Calculations on Al3P2As in P3m1 (under uniaxial strain of +0.75% in the [0001] direction) with LDA yield an energy relative to the unstrained cell of 0.536 meV/atom and a uniaxial stress, positive in tension of 1.104 GPa.

With PET-OMAD-S+D3(BJ) (machine-learned potential), we obtain for LiCuS2 in Pnnm (-1.5% biaxial strain parallel to (010)) an energy relative to the unstrained cell of 2.561 meV/atom and a mean in-plane stress, positive in tension of -1.857 GPa.

With MACE-MPA-0 (machine-learned potential), we obtain for InN (indium mononitride) (under biaxial strain of +1.5% in the (0001) plane, other dimensions fixed) an energy relative to the unstrained cell of 6.024 meV/atom and a mean in-plane stress, positive in tension of 3.836 GPa.

Calculations on GeSiN2O in Cm (under uniaxial strain of +1.5% in the [010] direction) with CHGNet 0.3.0+D3(BJ) (machine-learned potential) yield an energy relative to the unstrained cell of 1.320 meV/atom and a uniaxial stress, positive in tension of 2.103 GPa.

Calculations on Li3Ag3Sn2 in Pmm2 (-4.5% biaxial strain in the (001) plane) with SevenNet-0 (machine-learned potential) yield an energy relative to the unstrained cell of 14.42 meV/atom and a mean in-plane stress, positive in tension of -2.910 GPa.

With SevenNet-0 (machine-learned potential), we obtain for InGaPSb in Pm (-1.5% biaxial strain parallel to (001)) an energy relative to the unstrained cell of 2.741 meV/atom and a mean in-plane stress, positive in tension of -1.048 GPa.

With PBEsol+D3(BJ), we obtain for chalcopyrite CGSe (under uniaxial strain of +1% in the [001] direction) an energy relative to the unstrained cell of 0.337 meV/atom and a uniaxial stress, positive in tension of 0.500 GPa.

With r2SCAN, we obtain for TiO2 (titanium(IV) oxide) in P3_121 (under uniaxial strain of +1% in the [11-20] direction) an energy relative to the unstrained cell of 0.324 meV/atom and a uniaxial stress, positive in tension of 0.523 GPa.

Calculations on Na3Cu5O4 in Cm (-0.8% biaxial strain parallel to (001)) with PBEsol yield an energy relative to the unstrained cell of 0.603 meV/atom.

Calculations on RuCoNi2Si8 in Cm (+3.6% shear, axes [100] and [010]) with PET-OMat-S (machine-learned potential) yield an energy relative to the unstrained cell of 2.221 meV/atom and a shear stress of 1.476 GPa.

Calculations on Sn2GeSiO8 in I-4 (+0.75% biaxial strain parallel to (100)) with PBEsol yield an energy relative to the unstrained cell of 0.754 meV/atom and a mean in-plane stress, positive in tension of 1.869 GPa.

Calculations on Ba2SrTi3O9 in Cm (+1.5% biaxial strain parallel to (001)) with SevenNet-l3i5 (machine-learned potential) yield an energy relative to the unstrained cell of 1.968 meV/atom and a mean in-plane stress, positive in tension of 1.582 GPa.

With MACE-MPA-0 (machine-learned potential), we obtain for LaLuAl2O6 in R32 (+1.2% biaxial strain parallel to (0001)) an energy relative to the unstrained cell of 4.325 meV/atom and a mean in-plane stress, positive in tension of 5.334 GPa.

With MACE-MPA-0 (machine-learned potential), we obtain for CuCrS2 (copper chromium disulfide) in R-3m (under uniaxial strain of -3% in the [0001] direction) an energy relative to the unstrained cell of 11.67 meV/atom and a uniaxial stress, positive in tension of -6.609 GPa.

With MACE-MPA-0 (machine-learned potential), we obtain for WO3 (tungstia) in P4/nmm (-4.5% biaxial strain parallel to (110)) (remark: doubtful) an energy relative to the unstrained cell of 107.4 meV/atom and a mean in-plane stress, positive in tension of -31.38 GPa.

Calculations on Nb2CN in R-3m (-1.5% biaxial strain in the (0001) plane) with SevenNet-l3i5 (machine-learned potential) yield an energy relative to the unstrained cell of 5.820 meV/atom and a mean in-plane stress, positive in tension of -5.555 GPa.

Calculations on Zn2SSe in P3m1 (+1% biaxial strain parallel to (0001)) with LDA yield an energy relative to the unstrained cell of 1.798 meV/atom and a mean in-plane stress, positive in tension of 1.389 GPa.

Calculations on BaSrBi in Imm2 (-1.2% biaxial strain parallel to (100)) with PET-OMat-S (machine-learned potential) yield an energy relative to the unstrained cell of 2.162 meV/atom and a mean in-plane stress, positive in tension of -0.688 GPa.

Calculations on CoNi3Si4 in Pmc21 (+2.4% biaxial strain in the (001) plane, other dimensions held) with SevenNet-l3i5 (machine-learned potential) yield an energy relative to the unstrained cell of 14.39 meV/atom and a mean in-plane stress, positive in tension of 7.457 GPa.

With EDIP (force field), we obtain for zinc-blende carborundum (under biaxial strain of +3% in the (111) plane, other dimensions fixed) an energy relative to the unstrained cell of 32.47 meV/atom and a mean in-plane stress, positive in tension of 16.12 GPa.

With vdW-DF-C09, we obtain for SrB6 in Pm-3m (-1.6% uniaxial strain along [110]) an energy relative to the unstrained cell of 1.698 meV/atom and a uniaxial stress, positive in tension of -3.213 GPa.

With non-SCC DFTB (tight binding), we obtain for SiO2 (silicon(IV) oxide) in P6_222 (under biaxial strain of +2% in the (10-10) plane, other dimensions fixed) an energy relative to the unstrained cell of 10.82 meV/atom and a mean in-plane stress, positive in tension of 6.430 GPa.

Calculations on Hf2MoMnAl2 in Amm2 (under biaxial strain of +2% in the (010) plane, other dimensions fixed) with PET-OMat-S (machine-learned potential) yield an energy relative to the unstrained cell of 12.40 meV/atom and a mean in-plane stress, positive in tension of 5.744 GPa.

Calculations on Ni3Cu4 in C2/m (+1.5% uniaxial strain along [010], other dimensions held) with MEAM (force field) yield an energy relative to the unstrained cell of 2.090 meV/atom and a uniaxial stress, positive in tension of 3.803 GPa.

Calculations on GaN (gallium mononitride) (under uniaxial strain of +2% in the [1-100] direction) with WC yield an energy relative to the unstrained cell of 3.617 meV/atom.

Calculations on SnSi2 in Cm (under uniaxial strain of +2.4% in the [100] direction) with GFN1-xTB (tight binding) yield an energy relative to the unstrained cell of 4.037 meV/atom and a uniaxial stress, positive in tension of 2.171 GPa.

With MACE-MPA-0 (machine-learned potential), we obtain for BaSrFeBiO6 in F-43m (+2.4% biaxial strain parallel to (001)) (remark: not the ground state) an energy relative to the unstrained cell of 10.60 meV/atom and a mean in-plane stress, positive in tension of 4.760 GPa.

Calculations on KLaNb2O6 in P4/mmm (under biaxial strain of +1% in the (100) plane, other dimensions fixed) with MACE-MPA-0 (machine-learned potential) yield an energy relative to the unstrained cell of 3.440 meV/atom and a mean in-plane stress, positive in tension of 3.968 GPa.

With PBEsol, we obtain for Ga4AlAs5 in I-4 (-2.4% biaxial strain parallel to (001)) (remark: doubtful) an energy relative to the unstrained cell of 9.787 meV/atom.

Calculations on β-Ta in P42/mnm (-0.5% biaxial strain in the (001) plane) with EAM (force field) yield an energy relative to the unstrained cell of 0.946 meV/atom and a mean in-plane stress, positive in tension of -1.683 GPa.

With PET-OMat-S (machine-learned potential), we obtain for Hf2ZrTiN4 in Cm (+0.8% biaxial strain parallel to (001)) an energy relative to the unstrained cell of 2.072 meV/atom and a mean in-plane stress, positive in tension of 3.630 GPa.

With GFN1-xTB (tight binding), we obtain for fluorite-type cobalt disilicide in Fm-3m (-0.75% biaxial strain parallel to (110)) an energy relative to the unstrained cell of 1.043 meV/atom and a mean in-plane stress, positive in tension of -1.781 GPa.